At the r2SCAN+rVV10 level, BiIn4Te3 in I4/mmm shows a surface energy γ of the lowest-energy face in its most stable termination of 0.39 J/m² and an electron work function for the energetically most favorable surface orientation and termination of 4.22 eV.

According to DFT (r2SCAN), B2 RuZr in Pm-3m, No. 221 has an average formation energy E_f for a vacancy set of 2.15 eV.